Computed values

Q: What does PET-OMat-S (machine-learned potential) give for Gd2CoTiO6 in Fm-3m?
A: The lowest q = 0 optical phonon frequency ν_opt (minus sign if imaginary) is -276.2 cm-1.

Q: What does PET-OMat-S (machine-learned potential) give for orthorhombic In₂GaPSb₂ in Imm2 (strained +5.4% in shear between [100] and [001])?
A: The lowest q = 0 optical phonon frequency ν_opt (minus sign if imaginary) is 41.60 cm-1.

Q: What does PET-OMAD-S (machine-learned potential) give for trigonal ZrSi₅C₆ in P3m1?
A: The lowest q = 0 optical phonon frequency ν_opt (minus sign if imaginary) is -83.31 cm-1.

Q: What does r2SCAN+D3(BJ)-ATM give for rhombohedral MoSeTe in R3m (strained +4.5% in shear between [1-100] and [0001])?
A: The lowest q = 0 optical phonon frequency ν_opt (minus sign if imaginary) is 139.3 cm-1, the ⟨ε∞⟩ is 14.49 and the n_avg (long-wavelength limit, mean over directions) is 3.806.

Task: estimate the MACE-MPA-0 (machine-learned potential) result for cubic KCuO in F-43m.
Answer: lowest q = 0 optical phonon frequency ν_opt (minus sign if imaginary) 47.57 cm-1

Q: What does MACE-MPA-0 (machine-learned potential) give for WO3 in P4/nmm?
A: The lowest q = 0 optical phonon frequency ν_opt (minus sign if imaginary) is -54.80 cm-1.

Task: estimate the MACE-MPA-0 (machine-learned potential) result for rhombohedral Sc₂Y₃In₃O₁₂ in R3.
Answer: lowest q = 0 optical phonon frequency ν_opt (minus sign if imaginary) 99.68 cm-1

Q: What does PET-OMAD-S (machine-learned potential) give for Mo3InSe3 in P63/m?
A: The lowest q = 0 optical phonon frequency ν_opt (minus sign if imaginary) is 39.42 cm-1.

Task: estimate the r²SCAN result for a freestanding sheet of ScTeCl (uniaxial ΔL/L0 = +2.4% along the in-plane direction orthogonal to a shortest lattice vector).
Answer: lowest q = 0 optical phonon frequency ν_opt (minus sign if imaginary) 31.41 cm-1

Q: What does PBEsol give for a freestanding sheet of InSe?
A: The lowest q = 0 optical phonon frequency ν_opt (minus sign if imaginary) is 65.88 cm-1.

Task: estimate the PBEsol result for a freestanding sheet of Sb₂Se₃.
Answer: lowest q = 0 optical phonon frequency ν_opt (minus sign if imaginary) 52.49 cm-1

Task: estimate the MACE-MPA-0 (machine-learned potential) result for tetragonal TiPt₂Pd in P4mm (lattice fixed to that of TiCo₂Pd).
Answer: lowest q = 0 optical phonon frequency ν_opt (minus sign if imaginary) 113.5 cm-1